Simulation summary

[BLYP] ZrTiRh (space group P4/nmm): volume = 18.2 Å³/atom
[PET-MAD-S 1.6 (machine-learned potential)] CsBrCl2 (caesium dichlorobromide) (space group R-3m): volume = 33.6 Å³/atom
[MACE-MPA-0 (machine-learned potential)] V2O (space group P-3m1): volume = 13.5 Å³/atom
[hybrid DFT (HSE06)] Cu2HgSiS2Se2 (space group Fmm2): volume = 21.1 Å³/atom
[SCAN+rVV10] LaAg2Al2 (space group I4/mmm), +0.75% biaxial strain in the (110) plane: volume = 21.1 Å³/atom
[DFT (r2SCAN)] CuSi2P3 (space group Imm2), -1% biaxial strain in the (100) plane: volume = 17.6 Å³/atom
[DFT (r2SCAN)] CaS2 (calcium disulfide) (space group C2/c): volume = 22.3 Å³/atom
[PBEsol+D3] Sn2Si5C (space group Cmm2): volume = 20.0 Å³/atom
[DFT (r2SCAN)] Cs2Ag2TiTe4 (space group C222): volume = 36.5 Å³/atom
[PET-OMAD-S (machine-learned potential)] BaAs3 (space group C2/m), +1.6% biaxial strain in the (001) plane: volume = 27.3 Å³/atom
[DFT (PBEsol)] CuScGeS4 (space group I-4): volume = 22.0 Å³/atom
[rVV10] HfTe2 (space group P63mc), -2% biaxial strain in the (0001) plane: volume = 31.0 Å³/atom